DFT results

As3 Ga2 In3 P2 (space group Cm) | hybrid DFT (HSE06) | atomic volume: 25 Å^3/atom
Al1 Au4 Y5 (space group P4/mmm) | DFT (PBEsol) | atomic volume: 22 Å^3/atom
Co1 Fe4 Mn2 Pd5 (space group Pmm2) | PET-OMat-S (machine-learned potential) (remark: not the ground state) | atomic volume: 14 Å^3/atom
FeCoNi2Pt4 (space group I4/mmm) | HISS | atomic volume: 14 Å^3/atom
Be2 Cd1 Se3 (space group Fdd2) | PET-OMAD-S+D3(BJ) (machine-learned potential) | atomic volume: 19 Å^3/atom
Mo1 Si6 Zr2 (space group C222) | DFT (r2SCAN) | atomic volume: 15 Å^3/atom
As2 S5 Sc8 Se1 (space group Immm) | DFT (r2SCAN) | atomic volume: 19 Å^3/atom
Mg2 Se1 Te3 Zn2 (space group Pm) | PET-OMat-S+D3(BJ) (machine-learned potential) | atomic volume: 29 Å^3/atom
Ir2 Ru1 Y4 (space group R-3m) | PET-OMAD-S (machine-learned potential) | atomic volume: 22 Å^3/atom
C8 Ge4 Si1 Sn3 (space group Fmm2) | DFT (PBEsol) | atomic volume: 13 Å^3/atom
Au1 Cu1 In1 Ti1 (space group F-43m) | MACE-MPA-0 (machine-learned potential) | atomic volume: 17 Å^3/atom
Ca2 O8 Ti3 (space group C2/m) | hybrid DFT (HSE06) | atomic volume: 12 Å^3/atom